Computed values

Calculations on Ge(As) in InAl3As4 in P-43m (ordered alloy) with DFT-HSE06 (remark: not checked against measurements) yield a free-to-bound emission linewidth at room temperature (electron capture in charge state 0) of 0.30 eV.

With DD-RSH-CAM, we obtain for Ta(Mg) in MgZnO2 in Pmc21 (ordered alloy) a photoluminescence linewidth at room temperature for recombination of a valence-band hole with the defect in charge state +2 of 0.83 eV.

With DFT-HSE06, we obtain for N(i) in Ga3AlP4 in P-43m (ordered alloy) (remark: a lower state may be missing; this method missed its lab check on levels) a photoluminescence linewidth at room temperature for recombination of a valence-band hole with the defect in charge state -1 of 0.43 eV.

With DD-RSH-CAM, we obtain for Cr(i) in Mg3CdTe4 in P-43m (ordered alloy) (remark: a lower state may be missing; this method missed its lab check on levels) a free-to-bound emission linewidth at room temperature (electron capture in charge state +2) of 0.31 eV.

With DD-RSH-CAM, we obtain for Mn(Li) in ferroelectric LiNbO3 in R3c (remark: this method missed its lab check on levels) a free-to-bound emission linewidth at room temperature (electron capture in charge state +2) of 0.89 eV.

With DFT-HSE06, we obtain for Pt(B) in Al7BN8 in Cm (ordered alloy) a free-to-bound emission linewidth at room temperature (electron capture in charge state 0) of 0.58 eV.